Calculated properties

Compound & Symmetry & Functional & Result \\
\hline
orthorhombic Sc$_{3}$O$_{4}$Br & Cmcm & r2SCAN meta-GGA & formation energy -3.54 eV per atom \\
orthorhombic CdSbS$_{2}$Cl & Pnma & r²SCAN+rVV10 & bulk modulus 44 GPa \\
A15 Nb$_{3}$Al & Pm$\bar{3}$n & r²SCAN, from the optical spectrum & plasma energy of the free electrons 4.37 eV \\
monoclinic Sr$_{4}$GeI$_{4}$ & C2/m & HSE06 hybrid DFT & theoretical band gap 0.94 eV \\
monoclinic La$_{3}$Mg$_{7}$Tl$_{4}$ & C2/m & r2SCAN meta-GGA & volume 26.4 Å³ per atom \\
tetragonal V$_{3}$P & P4$_{2}$/n & r2SCAN meta-GGA & resistivity times mean free path 25.9 10⁻¹⁶ Ω m²; resistivity times mean free path, along the best axis 24.8 10⁻¹⁶ Ω m²; resistivity times mean free path, along the worst axis 28.4 10⁻¹⁶ Ω m²; spin polarisation of the current, negative for the minority spin 0.00 % \\
Cu2CdGeSe2S2 & Pmn21 & r²SCAN, of the electrons alone, at long wavelengths & birefringence 0.212; refractive index 3.040 \\
orthorhombic GaAl$_{2}$N$_{3}$ & Cmc2$_{1}$ & r²SCAN+rVV10 & shear modulus 125 GPa; Young's modulus 314 GPa \\
yttrium gold telluride Y4AuTe3 & Cmmm, orthorhombic & r²SCAN+rVV10 & density 6.80 g/cm³; energy above competing phases 31 meV/atom; cohesive energy 4.98 eV/atom; states at Fermi level 0.62 per eV per atom \\
hexagonal InGa$_{3}$Se$_{4}$ & P6$_{3}$mc & r²SCAN+rVV10 & lattice thermal conductivity along a at 300 K by the Boltzmann equation in r2SCAN 16.53 W/(m K); lattice thermal conductivity along b at 300 K by the Boltzmann equation in r2SCAN 16.53 W/(m K); lattice thermal conductivity along c at 300 K by the Boltzmann equation in r2SCAN 0.69 W/(m K); free path beyond which half of the heat is carried at 300 K by the Boltzmann equation in r2SCAN 90.0 nm; mean lattice thermal conductivity with one isotope of each element at 300 K by the Boltzmann equation in r2SCAN 11.74 W/(m K); share of the heat-carrying phonons' scattering that is by four-phonon collisions at 300 K by the Boltzmann equation in r2SCAN 10.0 % \\
monoclinic Ag$_{2}$CdSnTe$_{3}$S & Cm & HSE06 hybrid DFT & lattice thermal conductivity in its best direction at 300 K by the Boltzmann equation in HSE06 1.34 W/(m K); rise in the lattice thermal conductivity in HSE06 at 300 K with one isotope of each element 0.52 % \\
tetragonal NbSiO$_{4}$ & I4$_{1}$/amd & r2SCAN meta-GGA & magnetic moment 0.00 μB per atom \\